At the hybrid DFT (HSE06) level, a neutral vacant oxygen site (Va_O) in InSb2O4Br [P4/mmm, tetragonal] (32-atom cell) shows a calculated energy gap between occupied and unoccupied states of 1.008 eV.

According to SevenNet-l3i5+D3(BJ) (machine-learned potential), PbHf3O7 [P21/m] has a V/N of 14.5 Å^3/atom.

According to WC, Ag2TlInS4 [I-4, tetragonal] has a formation energy per atom of -0.34 eV per atom.

According to hybrid DFT (HSE06), a neutral vacant aluminum site (Va_Al) (12-fold site) in LuFe4Al8 [I4/mmm, tetragonal] (26-atom cell, from the pure elements) (remark: doubtful: it includes the strain energy of another functional's geometry) has an energy of formation of 2.01 eV.

At the DFT (LDA) level, Ba2TaRuO6 [Fm-3m] shows a density of electronic states g(E) within roughly 0.4 eV on either side of the Fermi level of 0.433 states/eV per atom, a spin polarisation of the electronic states near the Fermi level of -8.24 % and a maximum spin magnetic moment on a single atom of 0.172 μB.

At the DFT (LDA) level, the (11-20) facet of KBiSTe [R3m, rhombohedral] (8.6 Å film) (remark: doubtful: it includes the strain energy of another functional's geometry) shows a surface formation energy of 0.50 J m⁻².

According to PET-MAD-S 1.6 (machine-learned potential), As substituting for Te (3-fold site) in BaYAgTe3 [Cmcm] (1 in 18) has a substitution energy E_sub of 1.32 eV.

According to DFT (LDA), Ni substituting for Al in AgAlSiS4 [I-4] (1 in 5) has a total spin moment per cell of 3 μB and a maximum spin magnetic moment on a single atom of 1.272 μB.